r2SCAN+rVV10//rev-vdW-DF2 gives the reaction 2 Co(iPr-dad)2(g) + 9 Al(CH3)3(g) + 49/6 H2(g) → Co2Al9(s) + 76/9 CH3CHCH2(g) + 8 HCN(g) + 77/3 CH4(g) (iPr-dad: 1,4-diisopropyl-1,4-diazabutadiene) (remark: this method missed its lab check, putting depositions too far uphill) an electronic reaction energy of -3.00 eV, a reaction free energy with each gas at 1 bar (200 °C) of -17.39 eV, a reaction free energy with each gas at 1 bar (300 °C) of -20.37 eV and a reaction free energy with each gas at 1 bar (400 °C) of -23.26 eV. RPBE//rev-vdW-DF2 gives the reaction 6 AlH3(N(CH3)3)(g) + RhF6(g) → Rh(s) + 6 AlF(g) + 6 N(CH3)3(g) + 9 H2(g) (remark: this method missed its lab check, putting depositions too far uphill) an electronic reaction energy of -8.24 eV, a reaction free energy with each gas at 1 bar (200 °C) of -17.82 eV, a reaction free energy with each gas at 1 bar (300 °C) of -19.67 eV and a reaction free energy with each gas at 1 bar (400 °C) of -21.53 eV. optB88-vdW//rev-vdW-DF2 gives the reaction Cu(acac)2(g) + 4 AlH3(N(CH3)3)(g) → CuAl2(s) + 2 AlH2(acac)(g) + 4 N(CH3)3(g) + 4 H2(g) (acac: acetylacetonate) (remark: this method missed its lab check, putting depositions too far uphill) an electronic reaction energy of -3.34 eV, a reaction free energy with each gas at 1 bar (200 °C) of -6.58 eV, a reaction free energy with each gas at 1 bar (300 °C) of -7.19 eV and a reaction free energy with each gas at 1 bar (400 °C) of -7.82 eV. optB88-vdW//rev-vdW-DF2 gives the reaction 4 CoSi(s) + [CoCl2]2(g) → 3 Co2Si(s) + SiCl4(g) (remark: this method missed its lab check, putting depositions too far uphill) an electronic reaction energy of -3.65 eV, a reaction free energy with each gas at 1 bar (200 °C) of -3.27 eV, a reaction free energy with each gas at 1 bar (300 °C) of -3.19 eV and a reaction free energy with each gas at 1 bar (400 °C) of -3.12 eV. rev-vdW-DF2 predicts that the reaction Mo((CH3)3CN)2(N(CH3)2)2(g) + 6 O2(g) → Mo(s) + 12 CO(g) + 15 H2(g) + 2 N2(g) (remark: this method missed its lab check, putting depositions too far uphill) has an electronic reaction energy of -3.23 eV, a reaction free energy with each gas at 1 bar (200 °C) of -21.21 eV, a reaction free energy with each gas at 1 bar (300 °C) of -24.21 eV and a reaction free energy with each gas at 1 bar (400 °C) of -27.23 eV. optB88-vdW//rev-vdW-DF2 predicts that the balanced reaction 2 Ru(CO)$_{5}$ + 3 SiH$_{3}$N(CH$_{3}$)$_{2}$ → Ru$_{2}$Si$_{3}$ + 3 CH$_{3}$NCH$_{2}$ + 10 CO + 6 H$_{2}$ (solid Ru$_{2}$Si$_{3}$, all other species gaseous) (remark: this method missed its lab check, putting depositions too far uphill) has an electronic reaction energy of 7.95 eV, a reaction free energy with each gas at 1 bar (200 °C) of -1.96 eV, a reaction free energy with each gas at 1 bar (300 °C) of -3.77 eV and a reaction free energy with each gas at 1 bar (400 °C) of -5.58 eV. RPBE//rev-vdW-DF2 predicts that the reaction Ru(CH3)Cp(CO)2(g) + 14 N2O(g) → Ru(s) + 8 CO2(g) + 4 H2(g) + 14 N2(g) (remark: this method missed its lab check, putting depositions too far uphill) has an electronic reaction energy of -33.66 eV, a reaction free energy with each gas at 1 bar (200 °C) of -42.07 eV, a reaction free energy with each gas at 1 bar (300 °C) of -43.56 eV and a reaction free energy with each gas at 1 bar (400 °C) of -45.08 eV. optB88-vdW//rev-vdW-DF2 gives the reaction CoH(PF3)4(g) + 2 SiH4(g) → CoSi2(s) + 4 PF3(g) + 9/2 H2(g) (remark: this method missed its lab check, putting depositions too far uphill) an electronic reaction energy of 0.57 eV, a reaction free energy with each gas at 1 bar (200 °C) of -3.37 eV, a reaction free energy with each gas at 1 bar (300 °C) of -4.10 eV and a reaction free energy with each gas at 1 bar (400 °C) of -4.84 eV. optB88-vdW//rev-vdW-DF2 gives the reaction 3 Rh(Me-amd)(CO)2(g) + 4 SiH3N(CH3)2(g) → Rh3Si4(s) + 3 CH3NCCH2(g) + 4 CH3NCH2(g) + 3 HCN(g) + 6 CO(g) + 25/2 H2(g) (Me-amd: N,N'-dimethylacetamidinate) (remark: this method missed its lab check, putting depositions too far uphill) an electronic reaction energy of 14.47 eV, a reaction free energy with each gas at 1 bar (200 °C) of -1.84 eV, a reaction free energy with each gas at 1 bar (300 °C) of -4.67 eV and a reaction free energy with each gas at 1 bar (400 °C) of -7.53 eV. RPBE//rev-vdW-DF2 gives the reaction 5/2 TiSi(s) + SiHCl3(g) → 7/4 TiSi2(s) + 3/4 TiCl4(g) + 1/2 H2(g) (remark: this method missed its lab check, putting depositions too far uphill) an electronic reaction energy of -0.38 eV, a reaction free energy with each gas at 1 bar (200 °C) of -0.57 eV, a reaction free energy with each gas at 1 bar (300 °C) of -0.61 eV and a reaction free energy with each gas at 1 bar (400 °C) of -0.64 eV. rev-vdW-DF2 gives the reaction 5 Al(CH3CH(CH2)CH3)3(g) + 2 Ni(CH2CHCH2)2(g) → Ni2Al3(s) + 2 Al(CH3CH(CH2)CH3)2(CH2CHCH2)(g) + 11 CH3C(CH2)CH3(g) + 2 CH3CCH(g) + 13/2 H2(g) (remark: this method missed its lab check, putting depositions too far uphill) an electronic reaction energy of 6.09 eV, a reaction free energy with each gas at 1 bar (200 °C) of -5.93 eV, a reaction free energy with each gas at 1 bar (300 °C) of -8.06 eV and a reaction free energy with each gas at 1 bar (400 °C) of -10.20 eV. optB88-vdW//rev-vdW-DF2 predicts that the reaction Ni(CH2CHCH2)Cp(g) + 6 SiH2Cl2(g) → NiSi2(s) + CpH(g) + 4 SiHCl3(g) + CH3CHCH2(g) + 3 H2(g) (remark: this method missed its lab check, putting depositions too far uphill) has an electronic reaction energy of -2.25 eV, a reaction free energy with each gas at 1 bar (200 °C) of -3.12 eV, a reaction free energy with each gas at 1 bar (300 °C) of -3.30 eV and a reaction free energy with each gas at 1 bar (400 °C) of -3.48 eV. rev-vdW-DF2 gives the reaction 1/2 AlH3(N(CH3)3)(g) + 1/2 [IrCl3]2(g) → Ir(s) + 1/2 AlCl3(g) + 1/2 N(CH3)3(g) + 3/2 HCl(g) (remark: this method missed its lab check, putting depositions too far uphill) an electronic reaction energy of -3.40 eV, a reaction free energy with each gas at 1 bar (200 °C) of -4.38 eV, a reaction free energy with each gas at 1 bar (300 °C) of -4.58 eV and a reaction free energy with each gas at 1 bar (400 °C) of -4.77 eV. r2SCAN+rVV10//rev-vdW-DF2 predicts that the reaction 7 AlH3(N(CH3)3)(g) + Ti(CH3)Cl3(g) → Al3Ti(s) + AlH2(CH3)(g) + 3 AlH2Cl(g) + 7 N(CH3)3(g) + 13/2 H2(g) (remark: this method missed its lab check, putting depositions too far uphill) has an electronic reaction energy of 3.07 eV, a reaction free energy with each gas at 1 bar (200 °C) of -3.41 eV, a reaction free energy with each gas at 1 bar (300 °C) of -4.64 eV and a reaction free energy with each gas at 1 bar (400 °C) of -5.87 eV. rev-vdW-DF2 gives the reaction Pt(MeCp)(CH3)3(g) + SiH2Cl2(g) → PtSi(s) + cyclo[C(CH2)CHCHCHCH](g) + 3/2 C2H4(g) + 2 H2(g) + 2 HCl(g) (remark: this method missed its lab check, putting depositions too far uphill) an electronic reaction energy of 1.67 eV, a reaction free energy with each gas at 1 bar (200 °C) of -1.54 eV, a reaction free energy with each gas at 1 bar (300 °C) of -2.11 eV and a reaction free energy with each gas at 1 bar (400 °C) of -2.67 eV. RPBE//rev-vdW-DF2 gives the reaction 9 Cu(P(CH3)3)Cp(g) + 13 [Al(CH3)2Cl]2(g) → Cu9Al4(s) + 9 AlCp(g) + 13 Al(CH3)Cl2(g) + 9 P(CH3)3(g) + 39 CH3(g) (remark: this method missed its lab check, putting depositions too far uphill) an electronic reaction energy of 80.14 eV, a reaction free energy with each gas at 1 bar (200 °C) of 42.01 eV, a reaction free energy with each gas at 1 bar (300 °C) of 35.13 eV and a reaction free energy with each gas at 1 bar (400 °C) of 28.35 eV.